Simulation summary

With r2SCAN+rVV10, we obtain for ScGaN2 [P3m1] a calculated VBM–CBM gap of 3.0 eV.

With HSE06, we obtain for Li₂BeSbH [P3m1] an average volume per atom of 16 A^3/atom.